Compound; System; Method; Remark; θf (scattered Ar, from normal) [deg]; Scattering angle of reflected Ar relative to the incident direction [deg]
clean Si0.5Ge0.5(100) with the p(2×2) buckled-dimer reconstruction; one impact of a neutral 50 eV Ar atom, incident at 75° from the normal, on a line that passes 1.98 Å from Ge at the top and 1.95 Å from Si 0.9 Å below the top, slab at 0 K; r2SCAN molecular dynamics; "not checked against measurements; one trajectory, not a mean"; 79; 27
graphite(0001) surface; one impact of a neutral 56 eV Ar atom, incident along the normal, aimed at a point 0.1 Å from the middle of the widest gap between the top atoms, on a line that passes 1.32 Å from C at the top and 1.36 Å from C at the top, slab at 0 K; r2SCAN molecular dynamics; "not checked against measurements; one trajectory, not a mean"; 25; 155
Si(100)-(2×1), with one Cl on each dimer atom; one impact of a neutral 15 eV Ar atom, incident along the normal, aimed at a point 0.1 Å from the middle of the widest gap between the top atoms, on a line that passes 1.90 Å from Si 1.2 Å below the top and 0.15 Å from Si 2.5 Å below the top, slab at 0 K; r2SCAN molecular dynamics; "not checked against measurements; one trajectory, not a mean"; 1; 179
amorphous SiO2 with a free OH surface concentration of 1.4 × 10¹⁴ cm⁻²; one impact of a neutral 25 eV Ar atom, incident along the normal, on a line that passes 0.34 Å from O 0.6 Å below the top and 1.46 Å from Si 1.2 Å below the top, slab at 0 K; r2SCAN molecular dynamics; "not checked against measurements; one trajectory, not a mean; a learned potential made the glass"; 32; 148